Compound	Symmetry	Method	Shortest Ni nearest-neighbour distance [Å]	Maximum first-shell bond length around nickel [Å]
Ni3Sn4	C2/m	DFT-r2SCAN	2.533	2.747
Nb6Pt3CuNi2	C2/m	DFT-r2SCAN	2.736	2.808